First-principles data

## BaAlSiH (P3m1, No. 156)
DFT-r2SCAN results
largest shear thickness coupling k2: 0.7 %
largest clamped film e31f: 0.37 C/m²
largest harvesting figure: 0.85 GPa

## Ba3SrSi2 (Pmc21)
DFT-r2SCAN results
largest shear thickness coupling k2: 0.7 %
largest clamped film e31f: 0.23 C/m²
largest harvesting figure: 0.18 GPa

## Al₈SiO₁₄ (Pmc2₁, No. 26)
DFT-r2SCAN results
largest shear thickness coupling k2: 0.7 %
largest clamped film e31f: 0.16 C/m²
largest harvesting figure: 0.48 GPa

## lithium manganate(V) (Pmn2₁, No. 31)
r2SCAN+U and HSE06 results
largest shear thickness coupling k2: 10.9 %
largest clamped film e31f: 0.75 C/m²
largest harvesting figure: 7.9 GPa

## Sr4GeP4 (P-43n)
r2SCAN+rVV10 and r2SCAN results
largest shear thickness coupling k2: 0.1 %
largest clamped film e31f: 0.08 C/m²
largest harvesting figure: 0.04 GPa

## stannite copper magnesium tin sulfide
DFT-r2SCAN results
largest shear thickness coupling k2: 2.4 %
largest clamped film e31f: 0.28 C/m²
largest harvesting figure: 0.9 GPa

## BeCN₂ (Cm, No. 8)
r2SCAN+rVV10 and r2SCAN results
largest shear thickness coupling k2: 2.7 %
largest clamped film e31f: 0.45 C/m²
largest harvesting figure: 3.8 GPa

## ordered Sn₀.₂₅Ge₀.₇₅Se (Pm, No. 6)
r2SCAN+rVV10 and r2SCAN results
largest shear thickness coupling k2: 1.6 %
largest clamped film e31f: 0.23 C/m²
largest harvesting figure: 0.28 GPa